{"compound": "(10-10) In6CuSb2 surface", "space_group": "No. 189", "system": "slab thickness = 6.8 Å", "method": "r2SCAN", "mean nearest-neighbor separation [Å]": 2.901, "extent of the slab's atomic coordinates along the surface normal [Å]": 4.803, "minimum nearest-neighbour distance [Å]": 2.851}
{"compound": "Ru2CoAl2", "space_group": "I4/mmm", "system": "(001) surface, 7.0 Å film", "method": "PBEsol+DMFT", "calculated energy band gap [eV]": 0.00}
{"compound": "(110) Al8Au surface", "space_group": "No. 139", "system": "slab thickness = 12.0 Å", "method": "PBEsol", "work function φ [eV]": 4.51}
{"compound": "TeAsCl", "space_group": "P3m1", "system": "sheet, 3 layers", "method": "r2SCAN+D3(BJ)", "calculated energy band gap [eV]": 0.00}
{"compound": "Hf2TaSn2Se10", "space_group": "C2/m", "method": "r2SCAN+D3(BJ)", "density of states N(E) averaged over approximately EF ± 0.4 eV [states/eV per atom]": 0.174}
{"compound": "Ge3SiC4", "space_group": "Pm", "system": "neutral C-on-Ge antisite (1-fold site), 32-atom cell", "method": "r2SCAN", "density of states N(E) averaged over approximately EF ± 0.4 eV [states/eV per atom]": 0.209}
{"compound": "In2ZnGeO6", "space_group": "No. 12", "system": "neutral Ge(In) defect, 40-atom cell, chemical potentials of the pure elements", "method": "PBEsol", "energy of formation [eV]": 1.12}
{"compound": "ZnCa4Sr3", "space_group": "No. 123", "method": "r2SCAN", "a-axis lattice constant [Å]": 3.937, "c [Å]": 21.98}